At the DFT-HSE06 level, a defect pair of a nitrogen-on-boron antisite defect and a nitrogen-on-boron antisite defect in hexagonal BN (at the measured lattice, charge -1, spin 1/2, about C1 symmetry, nucleus: B with 3 N at 1.45 to 1.48 Å, 2.49 Å from the atom with the most spin) (remark: a lower, rearranged state exists; in a test radical the isotropic part was over 25% off the all-electron value) shows an isotropic hyperfine parameter a for ¹¹B of 10.3 MHz and a b(¹¹B) (A∥ = a + 2b) of 2.30 MHz. At the DD-PBE0 on HSE06 geometries level, B on Si's site next to Ge on Si's site in 4H-SiC (space group P63mc) (4H polytype, charge 0, spin 1/2, on the hexagonal site of Si and the hexagonal site of Si, about C1 symmetry, nucleus: B with 3 C at 1.64 to 1.67 Å, part of the defect, 2.42 Å from the atom with the most spin) shows an isotropic hyperfine parameter a for ¹¹B of -0.63 MHz, a b(¹¹B) (A∥ = a + 2b) of 1.78 MHz, a ¹¹B quadrupolar coupling constant C<sub>Q</sub> of 3.74 MHz and a spin density integrated over the atom's Voronoi cell of 0.023 electrons.